Task: estimate the harmonic transition-state theory on optB88-vdW//rev-vdW-DF2 result for Si2H6* dissociation to 2 SiH3* on Mo(110) pre-covered with 10.7 O atoms/nm² (1.12 nm² cell) (remark: the same calculation in rev-vdW-DF2 missed its lab check on clean surfaces' barriers; the layer has a lower arrangement that the search missed; the layer rearranges into a higher form than its reference, and a lower one may exist).
Answer: log10 of the reactive sticking coefficient at 300 °C, neglecting site blocking by the layer -2.3

Task: estimate the harmonic transition-state theory on RPBE//rev-vdW-DF2 result for the reaction AlH3(N(CH3)3)* → AlH3* + N(CH3)3* on Ir(111) precovered with 11.6 F per nm² (1.03 nm² cell) (remark: only an estimate, as no saddle converged; may be too fast, as any rise to the separated fragments isn't counted).
Answer: log10 of the reactive sticking coefficient at 300 °C, neglecting site blocking by the layer 0.0

Task: estimate the harmonic transition-state theory on optB88-vdW//rev-vdW-DF2 result for the reaction CH3OH* → CH2OH* + H* on Rh(111) precovered with 6.0 Cl per nm² (1.01 nm² cell) (remark: the same calculation in rev-vdW-DF2 missed its lab check on clean surfaces' barriers; any barrier to entering the layer is left out).
Answer: log10 of the reactive sticking coefficient at 300 °C, neglecting site blocking by the layer -4.2

Task: estimate the harmonic transition-state theory on rev-vdW-DF2 result for the dissociation of adsorbed Al(CH3)3 into adsorbed Al(CH3)2 and CH3 on Al-terminated θ-CuAl2(001) with 4.1 preadsorbed CH3 per nm² (1.46 nm² cell) (remark: this method missed its lab check on clean surfaces' barriers; the saddle has no imaginary mode on a rigid slab; the surface itself rearranges; may be too fast, as any rise to the separated fragments isn't counted).
Answer: log10 of the reactive sticking coefficient at 300 °C, neglecting site blocking by the layer -0.9